First-principles data

We ran DFT-r2SCAN on the wurtzite zinc(II) selenide(101̄0) surface (space group P6₃mc) (3.5 Å thin film) and found that its ionization energy is 6.0 eV. When ZnSe (phase not stated) is measured, the ionisation energy is 6.82 eV (photothreshold). We ran DFT-PBE on the tungsten(111) surface (10.1 Å thin film) and found that its workfunction is 4.2 eV. Experiment gives the (111) surface of W (Im-3m) a work function of 4.6 eV ((111) face, clean substrate before CO adsorption). When a sheet of Si3H is calculated with RPBE, the electron affinity is 3.7 eV. We ran DFT-PBEsol on an Al-for-Pb substitution (6-fold site) in Pb₂Rh₃Se₂ (space group R3̄m) (substitution level 1/8) and found that its D(E) averaged from about 0.4 eV below to about 0.4 eV above EF is 0.458 states/eV per atom.